First-principles data

Calculations on InNi<sub>6</sub>O<sub>8</sub> (Fm-3m, No. 225) with GGA-PBEsol yield a density of states within about 0.4 eV of the Fermi level of 1.225 states/eV per atom, a spin polarisation near the Fermi level of -11.96 % and a largest spin moment on one atom of 0.095 μB.
Calculations on GaCoOsZr (F-43m, No. 216) (lattice parameters set to ZrFeCoGa values) with optPBE-vdW yield an elastic constant C44 of 114.0 GPa, a largest spin moment on one atom of 0.000 μB, a Poisson's ratio (Hill average) of 0.340, a longitudinal speed of sound in a polycrystal of 5.797 km/s, a transverse speed of sound in a polycrystal of 2.855 km/s and an elastic Debye temperature of 397.4 K.
With HSE06+D3, we obtain for C<sub>7</sub>H<sub>4</sub>I<sub>2</sub>O (P2<sub>1</sub>, No. 4) a volume of 16 Å³ per atom.
Calculations on PbRbBr<sub>3</sub> (Pnma, No. 62) with SCAN yield a computed smallest direct gap of 3.216 eV.
With GGA-PBEsol, we obtain for GaCo<sub>2</sub>Nb<sub>2</sub>As (I-42d, No. 122) (lattice parameters set to Nb<sub>2</sub>Co<sub>2</sub>GaSb values) a computed band gap of 0.7 eV.
With r²SCAN, we obtain for YbPd2Pt (P4/mmm) (-1.6% biaxial strain in the (001) plane) (remark: doubtful) a mean Fermi velocity of 0.717 10⁵ m/s.
Calculations on BAl<sub>3</sub>AsSb<sub>3</sub> (P3m1, No. 156) with HSE12s yield a computed band gap of 0.0 eV.
Calculations on tau-AlMn with GGA-PBEsol yield an elastic constant C12 of 49.60 GPa, an elastic constant C13 of 116.8 GPa, an elastic constant C33 of 160.4 GPa, an elastic constant C44 of 134.8 GPa, a largest spin moment on one atom of 2.317 μB and a Poisson's ratio (Hill average) of 0.247. As measured, AlMn (τ, P4/mmm) has an ordered moment of 1.94 μB (for Mn).
Calculations on Ir<sub>2</sub>USi<sub>2</sub> (I4/mmm, No. 139) with MACE-MPA-0 (machine-learned potential) yield an energy of formation of -0.8 eV per atom.
With WC, we obtain for NbVZrSb (I4/mmm, No. 139) (remark: doubtful: it includes the strain energy of another functional's geometry) an energy of formation of -0.2 eV per atom.
With GGA-PBEsol, we obtain for Co<sub>4</sub>CP (Fddd, No. 70) a density of 7.801 g/cm³, a mean distance to the nearest neighbour of 1.946 Å, a lattice constant a of 6.543 Å, a lattice constant b of 7.368 Å, a lattice constant c of 9.846 Å and a mean distance from the P site to its 6 nearest neighbours of 2.182 Å.
Calculations on V<sub>2</sub>FeSi<sub>2</sub> (P4/mbm, No. 127) with r²SCAN yield an energy of formation of -0.4 eV per atom.
With GGA-PBEsol, we obtain for CuK<sub>4</sub>RbSb<sub>2</sub> (R-3m, No. 166) (remark: doubtful) a static permittivity of 15.
With SevenNet-l3i5 (machine-learned potential), we obtain for ordered In<sub>0.625</sub>Ga<sub>0.375</sub>As (Pmm2, No. 25) (Pmm2 atomic arrangement with 38% mixed pairs) a shear modulus (Hill average) of 23.96 GPa, a Young's modulus (Hill average) of 62.23 GPa, a Poisson's ratio (Hill average) of 0.298, a Vickers hardness (empirical estimate) of 3.619 GPa, a longitudinal speed of sound in a polycrystal of 3.990 km/s and a transverse speed of sound in a polycrystal of 2.139 km/s.
Calculations on GaB2As2Sb (Imm2) (+0.5% biaxial strain in the (100) plane) with r²SCAN yield a volume of 18 Å³ per atom.
With GGA-PBEsol, we obtain for NiVLu<sub>2</sub>O<sub>6</sub> (R-3, No. 148) (remark: doubtful) an energy of formation of -2.6 eV per atom.